Simulation summary

the reaction SiF3CH3* → SiF2CH3* + F* on W(110) | RPBE//rev-vdW-DF2 (remark: DFT didn't follow the whole path; the reactant is unbound in this method, so this means little) | activation barrier from the adsorbed reactant 0.64 eV
scission of surface-bound CCCHCHCHCC into surface-bound CHCHCC and CHCC on Mo(110) | RPBE//rev-vdW-DF2 | activation barrier from the adsorbed reactant 1.23 eV
reaction Ru(EtCp)(dmpd)* → Ru(cyclo[C(CH2CH3)CCHCHCH])(dmpd)* + H* on Ru(10-15), dmpd: 2,4-dimethylpentadienyl | r2SCAN+rVV10//rev-vdW-DF2 (remark: the same calculation in rev-vdW-DF2 missed its lab check; the barrier may be far too high, as the path may not begin at the reactant's lowest pose) | activation barrier from the adsorbed reactant 1.09 eV | energy of the transition state relative to the gas-phase reactant -3.61 eV
bond scission of adsorbed CNH2 that gives CNH* and H* on iridium (111) | r2SCAN+rVV10//rev-vdW-DF2 (remark: the same calculation in rev-vdW-DF2 missed its lab check) | activation barrier from the adsorbed reactant 1.39 eV
CF3CO(ads) → CF3(ads) + CO(ads) on O-covered Rh(111), initial O coverage 6.0 atoms nm⁻², simulation cell of 1.01 nm² in the surface plane | rev-vdW-DF2 (remark: this method missed its lab check on clean surfaces' barriers; the layer rearranges into a higher form than its reference, and a lower one may exist) | activation barrier from the adsorbed reactant 1.64 eV | reverse activation barrier from the separately adsorbed products 2.52 eV | energy of the transition state less that on the clean surface, both relative to the gas 0.59 eV
OH* dissociation to H* and O* on the N/Ti-terminated TiN(100) surface | optB88-vdW//rev-vdW-DF2 (remark: the same calculation in rev-vdW-DF2 missed its lab check) | activation barrier from the adsorbed reactant 1.13 eV
Al(CH3)2ClF(a) → Al(CH3)ClF(a) + CH3(a) at the Al-terminated Al3Ti(110) surface | rev-vdW-DF2 (remark: this method missed its lab check) | activation barrier from the adsorbed reactant 0.88 eV
the reaction CHNH* → CH* + NH* on Al-terminated γ-TiAl(110) | rev-vdW-DF2 (remark: this method missed its lab check) | activation barrier from the adsorbed reactant 0.38 eV
formation of Mo* and Cl* from MoCl* on Si-terminated tetragonal MoSi2(112) precovered with 12.1 × 10¹⁴ O atoms/cm², simulation cell of 1.24 nm² in the surface plane | optB88-vdW//rev-vdW-DF2 (remark: the same calculation in rev-vdW-DF2 missed its lab check on clean surfaces' barriers; the surface itself rearranges; the layer rearranges into a higher form than its reference, and a lower one may exist; an adsorbed atom has sunk below the surface; the layer has a lower arrangement that the search missed; the saddle has no imaginary mode on a rigid slab; may include a further rebuilding of the surface) | activation barrier from the adsorbed reactant 0.09 eV
CNH* → NH* + C* on Si-terminated NiSi2(111) | RPBE//rev-vdW-DF2 (remark: the surface itself rearranges) | activation barrier from the adsorbed reactant 1.72 eV
the reaction CH3N(CH3)CH2CHN(CH)CH3* → CH3N(CH3)CH2CHN(C)CH3* + H* on Al/Co-terminated CoAl(110) | optB88-vdW//rev-vdW-DF2 (remark: the same calculation in rev-vdW-DF2 missed its lab check) | activation barrier from the adsorbed reactant 0.55 eV
elementary step CH2C* → CHC* + H* at the Co/Si-terminated (110) surface of CoSi2 | optB88-vdW//rev-vdW-DF2 (remark: the same calculation in rev-vdW-DF2 missed its lab check) | activation barrier from the adsorbed reactant 1.36 eV
the reaction Al(Me-amd)I* → Al(Me-amd)* + I* on Al/Ni-terminated NiAl(110), Me-amd: N,N'-dimethylacetamidinate | r2SCAN+rVV10//rev-vdW-DF2 (remark: the same calculation in rev-vdW-DF2 missed its lab check; the saddle has no imaginary mode on a rigid slab) | activation barrier from the adsorbed reactant 0.11 eV
CH2CH_ads → CH2C_ads + H_ads on silicon-terminated TiSi2(111) with the C54 structure | optB88-vdW//rev-vdW-DF2 (remark: the same calculation in rev-vdW-DF2 missed its lab check) | activation barrier from the adsorbed reactant 1.21 eV
ligand-loss step Ir(cyclo[CH2CH2CHCHCH2CHCHCH])(ad) → cyclo[CH2CH2CHCHCH2CHCHCH](ad) + Ir(ad) on the Al/Ir-terminated (110) facet of IrAl | r2SCAN+rVV10//rev-vdW-DF2 (remark: the same calculation in rev-vdW-DF2 missed its lab check) | activation barrier from the adsorbed reactant 2.70 eV
RuCl(CO)2* → RuCl(CO)* + CO* on Ru/Si-terminated RuSi(110) with the CsCl structure | r2SCAN+rVV10//rev-vdW-DF2 (remark: the same calculation in rev-vdW-DF2 missed its lab check) | activation barrier from the adsorbed reactant 0.90 eV